Computed values

compound & symmetry & case & functional & result \\
\hline
hexagonal Ca3WN3 & P6_3/m & P_N defect, 1/12 substitution & HSE & N(E) within ~0.4 eV of EF 0.209 states/eV per atom \\
rhombohedral In3Se4 & R-3m & Ir_In defect (6-fold site), 1/12 substitution & HSEsol & N(E) within ~0.4 eV of EF 0.202 states/eV per atom \\
mitrofanovite Pt3Te4 & - & Cd_Pt defect (next to 3 Pt and 3 Te), 1/12 substitution & GGA-PBEsol & N(E) within ~0.4 eV of EF 0.358 states/eV per atom \\
Fe2CuCo2Pt4 & C2/m & - & GGA-PBEsol & N(E) within ~0.4 eV of EF 0.957 states/eV per atom; electron spin polarization in an energy window around EF -36.10 %; highest spin moment of any atom 2.738 μB; energy relative to the composition-weighted average of Fe3Co2Pt4 and Cu3Co2Pt4 in their C2/m forms 4.310 meV/atom \\
orthorhombic PtAl3 & Cmcm & - & GGA-PBEsol & N(E) within ~0.4 eV of EF 0.266 states/eV per atom \\
monoclinic MoB & C2/c & Mg_Mo defect, 1/14 substitution & HSE & N(E) within ~0.4 eV of EF 0.322 states/eV per atom \\
ScNi4Ga & F-43m & Mn substituting for Ni, 1 in 16 & GGA-PBEsol & N(E) within ~0.4 eV of EF 0.753 states/eV per atom; electron spin polarization in an energy window around EF -1.23 %; total spin moment ms of the cell 3.193 μB; highest spin moment of any atom 2.537 μB \\
tetragonal CaAu4Al8Si & P4mm & Vac_Au^0 defect (site 1 of 4), 28-atom simulation cell & GGA-PBEsol & N(E) within ~0.4 eV of EF 0.309 states/eV per atom \\